Simulation summary

With r²SCAN, we obtain for wurtzite-stannite CdCu2GeS4 a calculated density of 4.62 g/cm3, an energy above the convex hull of competing phases of -4 meV atom⁻¹ and an energy of cohesion of 3.59 eV atom⁻¹. In experiments on it, the density is 4.6 g/cm³ (orthorhombic, calculated from X-ray cell). With r²SCAN, we obtain for monoclinic Mg2BaS3 (space group Cc) a calculated density of 3.05 g/cm3, an energy above the convex hull of competing phases of 98 meV atom⁻¹ and an energy of cohesion of 4.22 eV atom⁻¹. Calculations on tetragonal Ga2Li (space group P4/mmm) with r²SCAN yield a calculated density of 4.93 g/cm3, an energy of cohesion of 2.58 eV atom⁻¹ and a density of states at the Fermi energy of 0.276 per eV per atom. With r2SCAN+D4, we obtain for monoclinic RhTeCl (space group C2/m) a calculated density of 6.27 g/cm3 and an energy above the convex hull of competing phases of -42 meV atom⁻¹.